Calculated properties

When a film of cubic Ta (110) on cubic CaF₂ (111) is calculated with r2SCAN+rVV10 with HSE06 band edges (remark: this method failed a lab check: a barrier's change between two metals on one substrate), the n-type Schottky barrier is 2.92 eV and the p-type Schottky barrier is 6.58 eV.
We ran r2SCAN+rVV10 with HSE06 band edges on P63/mmc Mg(10-10) on Pmc21 AlGaN2(010) [wurtzite (10-10)] (remark: this method failed a lab check: a barrier's change between two metals on one substrate) and found that its n-type Schottky barrier is 2.22 eV and its p-type Schottky barrier is 2.17 eV.
When Fd-3m LaRu2(100) on I-4 Cu2ZnSnS4(100) is calculated with r2SCAN+rVV10 with HSE06 band edges (remark: this method failed a lab check: a barrier's change between two metals on one substrate), the n-type Schottky barrier is 0.331 eV and the p-type Schottky barrier is 0.998 eV.
We ran r2SCAN+rVV10 with HSE06 band edges on a film of tetragonal CuAl₂ (211) on cubic LaP (100) (remark: this method failed a lab check: a barrier's change between two metals on one substrate) and found that its n-type Schottky barrier is -0.371 eV and its p-type Schottky barrier is 0.446 eV.
When a film of cubic Cu (100) on cubic Cu₃TaS₄ (100), lattice match 2 is calculated with r2SCAN+rVV10 with HSE06 band edges (remark: this method failed a lab check: a barrier's change between two metals on one substrate), the n-type Schottky barrier is 0.837 eV and the p-type Schottky barrier is 2.01 eV.
When a film of cubic MgPd (110) on monoclinic ZrS₃ (001) is calculated with r2SCAN+rVV10 with HSE06 band edges (remark: this method failed a lab check: a barrier's change between two metals on one substrate), the n-type Schottky barrier is 0.186 eV and the p-type Schottky barrier is 1.78 eV.
We ran r2SCAN+rVV10 with HSE06 band edges on a film of cubic PrCd (110) on monoclinic Cu₂GeSe₃ (010) (remark: this method failed a lab check: a barrier's change between two metals on one substrate; 4f levels left out) and found that its n-type Schottky barrier is -0.111 eV and its p-type Schottky barrier is 0.594 eV.
When a film of orthorhombic NiB (010) on trigonal Te (101̄0) is calculated with r2SCAN+rVV10 with HSE06 band edges (remark: this method failed a lab check: a barrier's change between two metals on one substrate), the n-type Schottky barrier is 0.212 eV and the p-type Schottky barrier is 0.199 eV.
We ran r2SCAN+rVV10 with HSE06 band edges on a Ca₂N contact to ML ZrSe₂ (remark: this method failed a lab check: a barrier's change between two contacts, against spectra) and found that its n-type Schottky barrier is 0.143 eV and its p-type Schottky barrier is 0.900 eV.
We ran r2SCAN+rVV10 with HSE06 band edges on a film of hexagonal C (0001) on cubic CaSe (100), lattice match 2 (remark: this method failed a lab check: a barrier's change between two metals on one substrate) and found that its n-type Schottky barrier is 2.17 eV and its p-type Schottky barrier is 0.676 eV.
When a film of cubic Au (110) on orthorhombic CsS (011), lattice match 4 is calculated with r2SCAN+rVV10 with HSE06 band edges (remark: this method failed a lab check: a barrier's change between two metals on one substrate), the n-type Schottky barrier is 1.70 eV and the p-type Schottky barrier is 1.00 eV.
When a film of tetragonal Sn (110) on orthorhombic BaH₂ (100) is calculated with r2SCAN+rVV10 with HSE06 band edges (remark: this method failed a lab check: a barrier's change between two metals on one substrate), the n-type Schottky barrier is 2.10 eV and the p-type Schottky barrier is 1.78 eV.